## BaGa2O4 (space group P6322)
r2SCAN results
electron occupation of the 2p subshell per oxygen atom: 5.1
occupied O 2p band centre relative to the VBM: -1.46 eV

## TlHgO (space group C2/m)
r2SCAN+rVV10 results
electron occupation of the 2p subshell per oxygen atom: 5.0
occupied O 2p band centre relative to the VBM: -2.97 eV